DFT results

r2SCAN gives ScRuNiGa [F-43m] a volumetric mass density of 8.083 g/cm3, a nearest-neighbor distance averaged over all atoms of 2.636 angstrom, an a-axis lattice constant of 6.087 angstrom and an average Ga-site bond length (8 nearest neighbors) of 2.636 angstrom.

r2SCAN predicts that Hg3ZnSe2Te2 [R3m] has a volumetric mass density of 7.293 g/cm3, a nearest-neighbor distance averaged over all atoms of 2.666 angstrom, an a-axis lattice constant of 4.428 angstrom, a lattice constant c of 43.45 angstrom and an average Hg-site bond length (4 nearest neighbors) of 2.729 angstrom.

r2SCAN predicts that Ag2ZnGeTe4 [I-42m] has a volumetric mass density of 5.858 g/cm3, a nearest-neighbor distance averaged over all atoms of 2.674 angstrom, an a-axis lattice constant of 6.149 angstrom, a lattice constant c of 12.96 angstrom and an average Zn-site bond length (4 nearest neighbors) of 2.691 angstrom.

r2SCAN predicts that SnC [#160] has a volumetric mass density of 6.753 g/cm3, a nearest-neighbor distance averaged over all atoms of 2.185 angstrom, an a-axis lattice constant of 3.568 angstrom, a lattice constant c of 61.23 angstrom and an average Sn-site bond length (4 nearest neighbors) of 2.186 angstrom.

r2SCAN predicts that CdTaN2 [#123] has a volumetric mass density of 11.41 g/cm3, a nearest-neighbor distance averaged over all atoms of 2.265 angstrom, an a-axis lattice constant of 3.212 angstrom, a lattice constant c of 4.530 angstrom and an average Cd-site bond length (6 nearest neighbors) of 2.269 angstrom.

PBEsol predicts that LiPbBi [#129] has a volumetric mass density of 8.902 g/cm3, a nearest-neighbor distance averaged over all atoms of 2.992 angstrom, an a-axis lattice constant of 4.741 angstrom, a lattice constant c of 7.024 angstrom and an average Bi-site bond length (9 nearest neighbors) of 3.152 angstrom.

r2SCAN gives NiPtAs4 [#14] a volumetric mass density of 8.998 g/cm3, a nearest-neighbor distance averaged over all atoms of 2.413 angstrom, an a-axis lattice constant of 5.884 angstrom, a b lattice parameter of 5.890 angstrom, a lattice constant c of 5.894 angstrom and a β angle of the conventional unit cell of 90.06 deg.

r2SCAN gives Ir8CoRu [P4/m] a volumetric mass density of 20.48 g/cm3, a nearest-neighbor distance averaged over all atoms of 2.672 angstrom, an a-axis lattice constant of 6.018 angstrom, a lattice constant c of 3.802 angstrom, a mean bond length at the Co site for 12-fold coordination of 2.681 angstrom and a mean bond length at the Ru site for 12-fold coordination of 2.689 angstrom.

r2SCAN predicts that In2B4P3Sb3 [#156] has a volumetric mass density of 5.204 g/cm3, a nearest-neighbor distance averaged over all atoms of 2.148 angstrom, an a-axis lattice constant of 3.775 angstrom, a lattice constant c of 18.90 angstrom and an average B-site bond length (4 nearest neighbors) of 2.231 angstrom.

r2SCAN gives La3YCo4 [#44] a volumetric mass density of 6.795 g/cm3, a nearest-neighbor distance averaged over all atoms of 2.605 angstrom, an a-axis lattice constant of 4.782 angstrom, a b lattice parameter of 9.206 angstrom, a lattice constant c of 8.232 angstrom and a mean bond length at the La site for 6-fold coordination of 2.997 angstrom.

r2SCAN gives Nb3ZnPt4 [#139] a volumetric mass density of 14.73 g/cm3, a nearest-neighbor distance averaged over all atoms of 2.795 angstrom, an a-axis lattice constant of 5.589 angstrom, a lattice constant c of 8.114 angstrom, a mean bond length at the Nb site for 12-fold coordination of 2.819 angstrom and a mean bond length at the Zn site for 12-fold coordination of 2.819 angstrom.

r2SCAN gives Mg3RuNi2In3 [#189] a volumetric mass density of 6.856 g/cm3, a nearest-neighbor distance averaged over all atoms of 2.722 angstrom, an a-axis lattice constant of 7.518 angstrom, a lattice constant c of 3.146 angstrom and an average Ru-site bond length (11 nearest neighbors) of 2.785 angstrom.

HSE06 gives Zn3V2O8 [#2] a volumetric mass density of 4.324 g/cm3, a nearest-neighbor distance averaged over all atoms of 1.759 angstrom, an a-axis lattice constant of 5.264 angstrom, a b lattice parameter of 5.327 angstrom, a lattice constant c of 6.774 angstrom and a mean radius of the first coordination shell around the zinc site of 2.037 angstrom. Experiment gives Zn3V2O8 (Cmce) a density of 5000 kg/m³.

r2SCAN+D3(BJ) predicts that ZrTa3Ge4Te4 [#107] has a volumetric mass density of 8.977 g/cm3, a nearest-neighbor distance averaged over all atoms of 2.729 angstrom, an a-axis lattice constant of 5.140 angstrom, a lattice constant c of 20.09 angstrom and a mean bond length at the Ge site for 8-fold coordination of 2.644 angstrom.

r2SCAN predicts that In3AsS2 [#71] has a volumetric mass density of 5.947 g/cm3, a nearest-neighbor distance averaged over all atoms of 2.761 angstrom, an a-axis lattice constant of 3.962 angstrom, a b lattice parameter of 5.639 angstrom, a lattice constant c of 12.09 angstrom and an average In-site bond length (6 nearest neighbors) of 2.825 angstrom.

r2SCAN predicts that Ba2SrLa4O9 [#146] has a volumetric mass density of 5.708 g/cm3, a nearest-neighbor distance averaged over all atoms of 2.386 angstrom, an a-axis lattice constant of 6.306 angstrom, a lattice constant c of 26.91 angstrom, a mean bond length at the Ba site for 3-fold coordination of 2.624 angstrom and a mean bond length at the Sr site for 3-fold coordination of 2.519 angstrom.